DFT results

Compound & Space group & System & Method & Result & experimental value \\
\hline
MgS & P63/mmc & - & HSE06 & lattice thermal conductivity in its best direction at 300 K by the Boltzmann equation in HSE06 24.20 W/(m K) & - \\
CaMgS2 & R-3m & temperature: 300 & HSE06 & lattice thermal conductivity in its best direction at 300 K by the Boltzmann equation in HSE06 9.42 W/(m K); mean lattice thermal conductivity with one isotope of each element at 300 K by the Boltzmann equation in HSE06 8.82 W/(m K); share of the heat-carrying phonons' scattering that is by four-phonon collisions at 300 K by the Boltzmann equation in HSE06 18.8 %; free path beyond which half of the heat is carried at 300 K by the Boltzmann equation in HSE06 13.4 nm; lattice thermal conductivity along a at 300 K by the Boltzmann equation in HSE06 8.07 W/(m K); lattice thermal conductivity along b at 300 K by the Boltzmann equation in HSE06 8.07 W/(m K) & - \\
Y2ScN3 & P-3m1 & - & HSE06 & lattice thermal conductivity in its best direction at 300 K by the Boltzmann equation in HSE06 12.74 W/(m K) & - \\
rhombohedral perovskite LaAlO3 & - & - & HSE06 & lattice thermal conductivity in its best direction at 300 K by the Boltzmann equation in HSE06 10.72 W/(m K) & - \\
monoclinic Sr2CaWO6 & - & - & HSE06 & lattice thermal conductivity in its best direction at 300 K by the Boltzmann equation in HSE06 2.81 W/(m K) & - \\
Tm3O4F & R-3m & temperature: 300 & HSE06 & lattice thermal conductivity in its best direction at 300 K by the Boltzmann equation in HSE06 3.10 W/(m K); mean lattice thermal conductivity with one isotope of each element at 300 K by the Boltzmann equation in HSE06 2.74 W/(m K); share of the heat-carrying phonons' scattering that is by four-phonon collisions at 300 K by the Boltzmann equation in HSE06 17.3 %; free path beyond which half of the heat is carried at 300 K by the Boltzmann equation in HSE06 7.2 nm; lattice thermal conductivity along a at 300 K by the Boltzmann equation in HSE06 3.10 W/(m K); lattice thermal conductivity along b at 300 K by the Boltzmann equation in HSE06 3.10 W/(m K) & - \\
CuBe2BS4 & I-4 & temperature: 300 & HSE06 & lattice thermal conductivity in its best direction at 300 K by the Boltzmann equation in HSE06 23.82 W/(m K); mean lattice thermal conductivity with one isotope of each element at 300 K by the Boltzmann equation in HSE06 23.32 W/(m K); share of the heat-carrying phonons' scattering that is by four-phonon collisions at 300 K by the Boltzmann equation in HSE06 6.4 %; free path beyond which half of the heat is carried at 300 K by the Boltzmann equation in HSE06 470.5 nm; lattice thermal conductivity along a at 300 K by the Boltzmann equation in HSE06 23.82 W/(m K); lattice thermal conductivity along b at 300 K by the Boltzmann equation in HSE06 23.82 W/(m K) & - \\
BaSnIr2O6 & R-3 & temperature: 300 & HSE06 & lattice thermal conductivity in its best direction at 300 K by the Boltzmann equation in HSE06 22.82 W/(m K); mean lattice thermal conductivity with one isotope of each element at 300 K by the Boltzmann equation in HSE06 16.97 W/(m K); share of the heat-carrying phonons' scattering that is by four-phonon collisions at 300 K by the Boltzmann equation in HSE06 4.3 %; free path beyond which half of the heat is carried at 300 K by the Boltzmann equation in HSE06 42.7 nm; lattice thermal conductivity along a at 300 K by the Boltzmann equation in HSE06 22.82 W/(m K); lattice thermal conductivity along b at 300 K by the Boltzmann equation in HSE06 22.82 W/(m K) & - \\
ordered Ge0.25Si0.75 & I-42d & temperature: 300 & HSE06 & lattice thermal conductivity in its best direction at 300 K by the Boltzmann equation in HSE06 73.92 W/(m K); mean lattice thermal conductivity with one isotope of each element at 300 K by the Boltzmann equation in HSE06 78.28 W/(m K); share of the heat-carrying phonons' scattering that is by four-phonon collisions at 300 K by the Boltzmann equation in HSE06 5.8 %; free path beyond which half of the heat is carried at 300 K by the Boltzmann equation in HSE06 1511.2 nm; lattice thermal conductivity along a at 300 K by the Boltzmann equation in HSE06 73.92 W/(m K); lattice thermal conductivity along b at 300 K by the Boltzmann equation in HSE06 73.92 W/(m K) & Ge0.25Si0.75 (alloy, amorphous): thermal conductivity 0.76 W/(m K) (film, differential 3-omega) \\
Li2BeSiO4 & I-4 & temperature: 300 & HSE06 & lattice thermal conductivity in its best direction at 300 K by the Boltzmann equation in HSE06 30.56 W/(m K); mean lattice thermal conductivity with one isotope of each element at 300 K by the Boltzmann equation in HSE06 28.05 W/(m K); share of the heat-carrying phonons' scattering that is by four-phonon collisions at 300 K by the Boltzmann equation in HSE06 4.4 %; free path beyond which half of the heat is carried at 300 K by the Boltzmann equation in HSE06 44.8 nm; lattice thermal conductivity along a at 300 K by the Boltzmann equation in HSE06 25.80 W/(m K); lattice thermal conductivity along b at 300 K by the Boltzmann equation in HSE06 25.80 W/(m K) & - \\
CrN2 & P63/mmc & temperature: 300 & HSE06 & lattice thermal conductivity in its best direction at 300 K by the Boltzmann equation in HSE06 241.57 W/(m K); mean lattice thermal conductivity with one isotope of each element at 300 K by the Boltzmann equation in HSE06 228.36 W/(m K); share of the heat-carrying phonons' scattering that is by four-phonon collisions at 300 K by the Boltzmann equation in HSE06 0.6 %; free path beyond which half of the heat is carried at 300 K by the Boltzmann equation in HSE06 154.2 nm; lattice thermal conductivity along a at 300 K by the Boltzmann equation in HSE06 196.47 W/(m K); lattice thermal conductivity along b at 300 K by the Boltzmann equation in HSE06 196.47 W/(m K) & - \\
macedonite (PbTiO3) & - & temperature: 300 & HSE06 & lattice thermal conductivity in its best direction at 300 K by the Boltzmann equation in HSE06 6.68 W/(m K); mean lattice thermal conductivity with one isotope of each element at 300 K by the Boltzmann equation in HSE06 5.59 W/(m K); share of the heat-carrying phonons' scattering that is by four-phonon collisions at 300 K by the Boltzmann equation in HSE06 14.0 %; free path beyond which half of the heat is carried at 300 K by the Boltzmann equation in HSE06 26.6 nm; lattice thermal conductivity along a at 300 K by the Boltzmann equation in HSE06 6.68 W/(m K); lattice thermal conductivity along b at 300 K by the Boltzmann equation in HSE06 6.68 W/(m K) & thermal conductivity 2 W/(m K) (single crystal) \\